| Formula | Space group | Case | Method | Remark | Result | experimental value |
|---|---|---|---|---|---|---|
| Hf2VTe6 | P-1 | Cr_V center, 1 out of 4 | rVV10 | - | substitution energy 0.22 eV | - |
| Mn6Co5Ni | Immm | (001) surface, 6.0 Å thick | SevenNet-0 (machine-learned potential) | - | surface energy per unit area 1.50 J m-2 | - |
| LaAgSb2 | P4/nmm | neutral V_Sb center (8-fold site), pure-element reservoirs, 32-atom supercell | r²SCAN | - | formation energy 1.25 eV | - |
| NiZnAl4 | I41/amd | - | GGA-PBEsol | - | C33 169.9 GPa; C44 62.59 GPa; polycrystalline Poisson's ratio ν (Hill average) 0.272; polycrystalline longitudinal elastic wave velocity v_l 6.507 km s⁻¹; transverse acoustic velocity v_T in polycrystalline form 3.644 km s⁻¹; Debye temperature (elastic) 479.9 K | - |
| diyttrium carbide electride | R-3m | (11-20) surface, 5.3 Å thick | HSE | doubtful: it includes the strain energy of another functional's geometry | surface energy per unit area 1.50 J m-2 | - |
| TiMoN | I41md | (110) surface, 5.9 Å film | MACE-MPA-0 (machine-learned potential) | - | surface energy per unit area 2.41 J m-2 | - |
| Ca2Nb2O7 | Fd-3m | - | HSEsol | - | theoretical largest eigenvalue gap in the neighborhood of the Fermi level 3.076 eV; theoretical highest occupied to lowest unoccupied eigenvalue gap 3.076 eV | Ca2Nb2O7 (phase not stated): band gap 4.3 eV (powder) |
| MoSSe | Pmma | free-standing 2D crystal, 1L | r²SCAN+rVV10 | - | VBM depth below vacuum 5.80 eV | - |